Calculated properties

Within HSE06 + SOC, CB electrons in orthorhombic Ba$_2$Y$_3$Si$_2$O$_8$F$_5$ [Pba2] is found to have a thermopower at 300 K for a doping level of 1e+18 cm⁻³ of -414 μV K⁻¹, a thermopower at 300 K for a doping level of 1e+19 cm⁻³ of -222 μV K⁻¹ and a thermopower at 300 K for a doping level of 1e+20 cm⁻³ of -75 μV K⁻¹.
Holes in rhombohedral CuSbS$_3$ [R-3] was studied in r²SCAN + SOC (remark: The undoped crystal's own electrons and holes change the coefficient by 10 μV/K or more up to 10¹⁸ per cm³ at 300 K, up to 10¹⁹ at 600 K and up to 10²⁰ at 900 K, and the second set's often at heavier doping and lower temperature too. Those values, of which some even have their sign reversed, hang on the gap, and on giving electrons and holes the same relaxation time. r2SCAN usually makes a gap too narrow. HSE06 gives these bands a gap of 0.86 eV), where its thermopower at 300 K for a doping level of 1e+18 cm⁻³ equals 597 μV K⁻¹, its thermopower at 300 K for a doping level of 1e+19 cm⁻³ equals 417 μV K⁻¹, its thermopower at 300 K for a doping level of 1e+20 cm⁻³ equals 231 μV K⁻¹ and its thermopower at 300 K for a doping level of 1e+21 cm⁻³ equals 76 μV K⁻¹.
Within HSE06 + SOC, holes in monoclinic Bi$_5$CuS$_8$ [C2] is found to have a thermopower at 300 K for a doping level of 1e+18 cm⁻³ of 524 μV K⁻¹, a thermopower at 300 K for a doping level of 1e+19 cm⁻³ of 332 μV K⁻¹, a thermopower at 300 K for a doping level of 1e+20 cm⁻³ of 156 μV K⁻¹ and a thermopower at 300 K for a doping level of 1e+21 cm⁻³ of 37 μV K⁻¹.
Within HSE06 + SOC, holes in monoclinic Na$_3$In(PO$_4$)$_2$ [C2/m] is found to have a thermopower at 300 K for a doping level of 1e+18 cm⁻³ of 603 μV K⁻¹, a thermopower at 300 K for a doping level of 1e+19 cm⁻³ of 406 μV K⁻¹, a thermopower at 300 K for a doping level of 1e+20 cm⁻³ of 217 μV K⁻¹ and a thermopower at 300 K for a doping level of 1e+21 cm⁻³ of 84 μV K⁻¹.
Holes in triclinic Ba$_2$UO$_2$(PO$_4$)$_2$ [P-1] was studied in r²SCAN + SOC (remark: The holes are so heavy that they may hop rather than move in bands, which the calculation assumes), where its thermopower at 300 K for a doping level of 1e+18 cm⁻³ equals 712 μV K⁻¹, its thermopower at 300 K for a doping level of 1e+19 cm⁻³ equals 514 μV K⁻¹, its thermopower at 300 K for a doping level of 1e+20 cm⁻³ equals 314 μV K⁻¹ and its thermopower at 300 K for a doping level of 1e+21 cm⁻³ equals 104 μV K⁻¹.
Holes in monoclinic ScInS$_3$ [P2$_1$/m] was studied in r²SCAN + SOC, where its thermopower at 300 K for a doping level of 1e+18 cm⁻³ equals 505 μV K⁻¹, its thermopower at 300 K for a doping level of 1e+19 cm⁻³ equals 310 μV K⁻¹, its thermopower at 300 K for a doping level of 1e+20 cm⁻³ equals 134 μV K⁻¹ and its thermopower at 300 K for a doping level of 1e+21 cm⁻³ equals 41 μV K⁻¹.
CB electrons in orthorhombic K$_2$PtTe$_2$ [Immm] was studied in r²SCAN + SOC (remark: The undoped crystal's own electrons and holes change the coefficient by 10 μV/K or more up to 10¹⁸ per cm³ at 900 K, and the second set's often at heavier doping and lower temperature too. Those values hang on the gap, and on giving electrons and holes the same relaxation time. r2SCAN usually makes a gap too narrow. HSE06 gives these bands a gap of 1.39 eV), where its thermopower at 300 K for a doping level of 1e+18 cm⁻³ equals -581 μV K⁻¹, its thermopower at 300 K for a doping level of 1e+19 cm⁻³ equals -383 μV K⁻¹, its thermopower at 300 K for a doping level of 1e+20 cm⁻³ equals -188 μV K⁻¹ and its thermopower at 300 K for a doping level of 1e+21 cm⁻³ equals -36 μV K⁻¹.
Within r²SCAN + SOC, CB electrons in barium tungstate-II (remark: The electrons are so heavy that they may hop rather than move in bands, which the calculation assumes) is found to have a thermopower at 300 K for a doping level of 1e+18 cm⁻³ of -692 μV K⁻¹, a thermopower at 300 K for a doping level of 1e+19 cm⁻³ of -493 μV K⁻¹, a thermopower at 300 K for a doping level of 1e+20 cm⁻³ of -295 μV K⁻¹ and a thermopower at 300 K for a doping level of 1e+21 cm⁻³ of -92 μV K⁻¹.
Within HSE06 + SOC, holes in BiAlS3 [P21/c] is found to have a thermopower at 300 K for a doping level of 1e+18 cm⁻³ of 567 μV K⁻¹, a thermopower at 300 K for a doping level of 1e+19 cm⁻³ of 373 μV K⁻¹, a thermopower at 300 K for a doping level of 1e+20 cm⁻³ of 208 μV K⁻¹ and a thermopower at 300 K for a doping level of 1e+21 cm⁻³ of 93 μV K⁻¹.
Within r²SCAN + SOC, CB electrons in monoclinic Mg$_3$SeS$_2$ [Cc] is found to have a thermopower at 300 K for a doping level of 1e+18 cm⁻³ of -319 μV K⁻¹, a thermopower at 300 K for a doping level of 1e+19 cm⁻³ of -140 μV K⁻¹ and a thermopower at 300 K for a doping level of 1e+20 cm⁻³ of -48 μV K⁻¹.
Holes in orthorhombic AlSbO$_4$ (aluminum antimonate) [Cmmm] was studied in r²SCAN + SOC, where its thermopower at 300 K for a doping level of 1e+18 cm⁻³ equals 532 μV K⁻¹, its thermopower at 300 K for a doping level of 1e+19 cm⁻³ equals 336 μV K⁻¹, its thermopower at 300 K for a doping level of 1e+20 cm⁻³ equals 154 μV K⁻¹ and its thermopower at 300 K for a doping level of 1e+21 cm⁻³ equals 45 μV K⁻¹.
Holes in tetragonal C$_{10}$H$_8$CdN$_2$O$_4$S [P-42$_1$m] was studied in r²SCAN + SOC, where its thermopower at 300 K for a doping level of 1e+18 cm⁻³ equals 631 μV K⁻¹, its thermopower at 300 K for a doping level of 1e+19 cm⁻³ equals 433 μV K⁻¹, its thermopower at 300 K for a doping level of 1e+20 cm⁻³ equals 235 μV K⁻¹ and its thermopower at 300 K for a doping level of 1e+21 cm⁻³ equals 59 μV K⁻¹.
Within HSE06 + SOC, electrons in AuAsSe [Pca21] is found to have a thermopower at 300 K for a doping level of 1e+18 cm⁻³ of -416 μV K⁻¹, a thermopower at 300 K for a doping level of 1e+19 cm⁻³ of -225 μV K⁻¹, a thermopower at 300 K for a doping level of 1e+20 cm⁻³ of -71 μV K⁻¹ and a thermopower at 300 K for a doping level of 1e+21 cm⁻³ of -23 μV K⁻¹.
Electrons in Y2O2(CN2) [P63/mmc] was studied in r²SCAN + SOC, where its thermopower at 300 K for a doping level of 1e+18 cm⁻³ equals -474 μV K⁻¹, its thermopower at 300 K for a doping level of 1e+19 cm⁻³ equals -280 μV K⁻¹, its thermopower at 300 K for a doping level of 1e+20 cm⁻³ equals -113 μV K⁻¹ and its thermopower at 300 K for a doping level of 1e+21 cm⁻³ equals -55 μV K⁻¹.
Within r²SCAN + SOC, holes in anatase TiO2 [I41/amd] is found to have a thermopower at 300 K for a doping level of 1e+18 cm⁻³ of 675 μV K⁻¹, a thermopower at 300 K for a doping level of 1e+19 cm⁻³ of 477 μV K⁻¹, a thermopower at 300 K for a doping level of 1e+20 cm⁻³ of 283 μV K⁻¹ and a thermopower at 300 K for a doping level of 1e+21 cm⁻³ of 120 μV K⁻¹.
Within HSE06 + SOC, holes in Sn4GeTe4Se [R3m] is found to have a thermopower at 300 K for a doping level of 1e+18 cm⁻³ of 282 μV K⁻¹, a thermopower at 300 K for a doping level of 1e+19 cm⁻³ of 136 μV K⁻¹ and a thermopower at 300 K for a doping level of 1e+20 cm⁻³ of 65 μV K⁻¹.
Within HSE06 + SOC, CB electrons in orthorhombic RhAsS [Pca2$_1$] is found to have a thermopower at 300 K for a doping level of 1e+18 cm⁻³ of -534 μV K⁻¹, a thermopower at 300 K for a doping level of 1e+19 cm⁻³ of -341 μV K⁻¹, a thermopower at 300 K for a doping level of 1e+20 cm⁻³ of -177 μV K⁻¹ and a thermopower at 300 K for a doping level of 1e+21 cm⁻³ of -82 μV K⁻¹.
CB electrons in tetragonal Ag$_2$SO$_4$ (silver sulfate) [I-42m] was studied in HSE06 + SOC, where its thermopower at 300 K for a doping level of 1e+18 cm⁻³ equals -406 μV K⁻¹, its thermopower at 300 K for a doping level of 1e+19 cm⁻³ equals -215 μV K⁻¹ and its thermopower at 300 K for a doping level of 1e+20 cm⁻³ equals -70 μV K⁻¹.
Holes in BiInF6 [R-3] was studied in r²SCAN + SOC, where its thermopower at 300 K for a doping level of 1e+18 cm⁻³ equals 694 μV K⁻¹, its thermopower at 300 K for a doping level of 1e+19 cm⁻³ equals 496 μV K⁻¹, its thermopower at 300 K for a doping level of 1e+20 cm⁻³ equals 300 μV K⁻¹ and its thermopower at 300 K for a doping level of 1e+21 cm⁻³ equals 122 μV K⁻¹.
CB electrons in CoSb2-type rhodium diphosphide was studied in HSE06 + SOC, where its thermopower at 300 K for a doping level of 1e+18 cm⁻³ equals -624 μV K⁻¹, its thermopower at 300 K for a doping level of 1e+19 cm⁻³ equals -426 μV K⁻¹, its thermopower at 300 K for a doping level of 1e+20 cm⁻³ equals -236 μV K⁻¹ and its thermopower at 300 K for a doping level of 1e+21 cm⁻³ equals -96 μV K⁻¹.
Within r²SCAN + SOC, holes in monoclinic GaSi$_3$C$_3$N [Pm] is found to have a thermopower at 300 K for a doping level of 1e+18 cm⁻³ of 495 μV K⁻¹, a thermopower at 300 K for a doping level of 1e+19 cm⁻³ of 300 μV K⁻¹, a thermopower at 300 K for a doping level of 1e+20 cm⁻³ of 133 μV K⁻¹ and a thermopower at 300 K for a doping level of 1e+21 cm⁻³ of 56 μV K⁻¹.
Within HSE06 + SOC, CB electrons in famatinite Cu$_3$SbS$_4$ [I-42m] is found to have a thermopower at 300 K for a doping level of 1e+18 cm⁻³ of -420 μV K⁻¹, a thermopower at 300 K for a doping level of 1e+19 cm⁻³ of -236 μV K⁻¹, a thermopower at 300 K for a doping level of 1e+20 cm⁻³ of -94 μV K⁻¹ and a thermopower at 300 K for a doping level of 1e+21 cm⁻³ of -27 μV K⁻¹.
Within r²SCAN + SOC, electrons in RbCd(CO3)F [P-6c2] is found to have a thermopower at 300 K for a doping level of 1e+18 cm⁻³ of -420 μV K⁻¹, a thermopower at 300 K for a doping level of 1e+19 cm⁻³ of -228 μV K⁻¹ and a thermopower at 300 K for a doping level of 1e+20 cm⁻³ of -74 μV K⁻¹.
Within HSE06 + SOC, CB electrons in tetragonal InS (indium monosulfide) [I4/mmm] is found to have a thermopower at 300 K for a doping level of 1e+18 cm⁻³ of -467 μV K⁻¹, a thermopower at 300 K for a doping level of 1e+19 cm⁻³ of -273 μV K⁻¹, a thermopower at 300 K for a doping level of 1e+20 cm⁻³ of -107 μV K⁻¹ and a thermopower at 300 K for a doping level of 1e+21 cm⁻³ of -26 μV K⁻¹.
CB electrons in orthorhombic Ba$_5$Se$_4$S [Immm] was studied in HSE06 + SOC, where its thermopower at 300 K for a doping level of 1e+18 cm⁻³ equals -493 μV K⁻¹, its thermopower at 300 K for a doping level of 1e+19 cm⁻³ equals -298 μV K⁻¹, its thermopower at 300 K for a doping level of 1e+20 cm⁻³ equals -122 μV K⁻¹ and its thermopower at 300 K for a doping level of 1e+21 cm⁻³ equals -32 μV K⁻¹.
CB electrons in orthorhombic DySBr [Pmmn] was studied in r²SCAN + SOC, where its thermopower at 300 K for a doping level of 1e+18 cm⁻³ equals -519 μV K⁻¹, its thermopower at 300 K for a doping level of 1e+19 cm⁻³ equals -328 μV K⁻¹, its thermopower at 300 K for a doping level of 1e+20 cm⁻³ equals -185 μV K⁻¹ and its thermopower at 300 K for a doping level of 1e+21 cm⁻³ equals -95 μV K⁻¹.
Holes in Na2UO4 [Pbam] was studied in r²SCAN + SOC, where its thermopower at 300 K for a doping level of 1e+18 cm⁻³ equals 658 μV K⁻¹, its thermopower at 300 K for a doping level of 1e+19 cm⁻³ equals 460 μV K⁻¹, its thermopower at 300 K for a doping level of 1e+20 cm⁻³ equals 266 μV K⁻¹ and its thermopower at 300 K for a doping level of 1e+21 cm⁻³ equals 96 μV K⁻¹.
Electrons in LaY3S6 [P21/m] was studied in HSE06 + SOC, where its thermopower at 300 K for a doping level of 1e+18 cm⁻³ equals -453 μV K⁻¹, its thermopower at 300 K for a doping level of 1e+19 cm⁻³ equals -259 μV K⁻¹, its thermopower at 300 K for a doping level of 1e+20 cm⁻³ equals -96 μV K⁻¹ and its thermopower at 300 K for a doping level of 1e+21 cm⁻³ equals -19 μV K⁻¹.
Electrons in K2CN2 [C2/m] was studied in HSE06 + SOC, where its thermopower at 300 K for a doping level of 1e+18 cm⁻³ equals -448 μV K⁻¹, its thermopower at 300 K for a doping level of 1e+19 cm⁻³ equals -254 μV K⁻¹, its thermopower at 300 K for a doping level of 1e+20 cm⁻³ equals -93 μV K⁻¹ and its thermopower at 300 K for a doping level of 1e+21 cm⁻³ equals -22 μV K⁻¹.
Within r²SCAN + SOC, CB electrons in 1T-platinum disulfide (remark: The undoped crystal's own electrons and holes change the coefficient by 10 μV/K or more up to 10¹⁹ per cm³ at 900 K, and the second set's often at heavier doping and lower temperature too. Those values hang on the gap, and on giving electrons and holes the same relaxation time. r2SCAN usually makes a gap too narrow. HSE06 gives these bands a gap of 1.29 eV) is found to have a thermopower at 300 K for a doping level of 1e+18 cm⁻³ of -546 μV K⁻¹, a thermopower at 300 K for a doping level of 1e+19 cm⁻³ of -351 μV K⁻¹, a thermopower at 300 K for a doping level of 1e+20 cm⁻³ of -184 μV K⁻¹ and a thermopower at 300 K for a doping level of 1e+21 cm⁻³ of -101 μV K⁻¹.
Within r²SCAN + SOC, holes in Ge7Si25 [P1] (remark: The undoped crystal's own electrons and holes change the coefficient by 10 μV/K or more up to 10¹⁹ per cm³ at 900 K, and the second set's often at heavier doping and lower temperature too. Those values hang on the gap, and on giving electrons and holes the same relaxation time. r2SCAN usually makes a gap too narrow. HSE06 gives these bands a gap of 1.04 eV) is found to have a thermopower at 300 K for a doping level of 1e+18 cm⁻³ of 476 μV K⁻¹, a thermopower at 300 K for a doping level of 1e+19 cm⁻³ of 286 μV K⁻¹, a thermopower at 300 K for a doping level of 1e+20 cm⁻³ of 128 μV K⁻¹ and a thermopower at 300 K for a doping level of 1e+21 cm⁻³ of 31 μV K⁻¹.
Within HSE06 + SOC, holes in triclinic C$_{16}$H$_8$Cl$_2$Cu$_2$N$_4$O$_2$ [P-1] (remark: The holes are so heavy that they may hop rather than move in bands, which the calculation assumes) is found to have a thermopower at 300 K for a doping level of 1e+18 cm⁻³ of 692 μV K⁻¹, a thermopower at 300 K for a doping level of 1e+19 cm⁻³ of 493 μV K⁻¹, a thermopower at 300 K for a doping level of 1e+20 cm⁻³ of 296 μV K⁻¹ and a thermopower at 300 K for a doping level of 1e+21 cm⁻³ of 110 μV K⁻¹.